Simulation summary

amorphous In-Ga-Zn-O (In:Ga:Zn = 2:3:1), nearest metal to an H on metal at an O vacancy holding one H (charge -1; with two electrons trapped on metals); LAK ΔSCF on r2SCAN geometries (remark: not checked against measurements; a learned potential made the glass; some sites may ionize in a larger cell; some sites include a lasting rearrangement of the glass; most sites are probably less stable than at charge +1); scatter (1σ) of the core-level Zn 2p binding-energy shift (over 4 sites where that is Zn) 0.38 eV